Computed values

r2SCAN-D4//ωB97X-D3(BJ) gives the gas-phase dissociative ionization e⁻ + GeH2(CF3) → GeH2⁺ (as loosely held pieces) + CF3 + 2 e⁻ (remark: not checked against measurements) a thermochemical threshold energy at 0 K of 11.03 eV.

scalar-relativistic LDA gives an isolated neutral Ga–Sb atom pair (lowest electronic state found, relative to the separated-atom limit) (remark: not checked against measurements) an interaction energy (2.2 Å apart) of -1.925 eV and an interaction energy (2.4 Å apart) of -2.397 eV.

HSE06 on r2SCAN geometries predicts that a Ga atom (bonded to 5 O; 3.50 Å from the defect) at interstitial H (charge -1; as H on metal; nearest metals Zn at 1.6 Å, In at 2.1 Å, Zn at 2.1 Å, Ga at 3.0 Å and In at 3.2 Å) in low-density amorphous structure of InGaZnO4 at 4.75 grams per cubic centimetre (remark: such values missed their lab check; a learned potential made the glass; usually not the lowest form at this charge) has a quadrupole coupling C_Q of ⁷¹Ga of 4.8 MHz.

ωB97M(2)//PBE0-D3(BJ) predicts that the gas-phase reaction Si(CH3)3(N(CH3)2) → SiH(CH3)3 + CH3NCH2 (remark: the same calculation in ωB97M-V missed its lab check on main-group barriers) has an activation enthalpy at 298 K (one step) of 343.4 kJ/mol.

r²SCAN predicts that an O atom (bonded to 1 Ga and 2 Zn; 3.16 Å from the defect) at an O vacancy (charge 0; the missing O was bonded to 1 Ga and 3 Zn; nearest metals Zn at 2.1 Å, Zn at 2.1 Å, Zn at 2.5 Å, Ga at 2.6 Å and Ga at 3.1 Å) in amorphous oxide with a metal composition of In:Ga:Zn = 1:3:6 (remark: such values missed their lab check; a learned potential made the glass) has a quadrupole coupling C_Q of ¹⁷O of 5.78 MHz and a field-gradient asymmetry η of 0.45.

PBE0-D3(BJ)/SMD//B3LYP-D4 with 12 explicit outer waters gives [Cu(H2O)4]⁺(aq) + C4H5NO4²⁻(aq) ⇌ [Cu(C4H5NO4)(H2O)]⁻(aq) + 3 H2O (ligand, in any protonation state: iminodiacetate) (remark: the same calculation in ωB97M-V/SMD missed its lab check; the method's mean absolute error on like measurements is 2.2 log units; a structure keeps a stray imaginary mode) a log10 of the binding constant at 25 °C of 7.2.

ωB97X-D3(BJ) gives the gas-phase reaction AlCl3 + N2H4 → Al(NH2NH)Cl2 + HCl a Al-Cl distance (reacting bond in the first reactant) of 2.07 Å, a Al-Cl Mayer bond order (reacting bond in the first reactant) of 1.27, a Hirshfeld charge on the Al in the first reactant of 0.54 e, a H-N distance (reacting bond in the second reactant) of 1.02 Å and a H-N Mayer bond order (reacting bond in the second reactant) of 0.99.

ωB97M-V//r2SCAN+rVV10 predicts that SiF4 adsorbed on the hydroxylated monoclinic ZrO2 (-111) surface (4.5 bridging OH/nm²) (molecular adsorption, coverage 0.75 nm⁻²) (remark: not checked against measurements; a bond of the surface opens) has an adsorption energy (negative if bound) of -2.54 eV.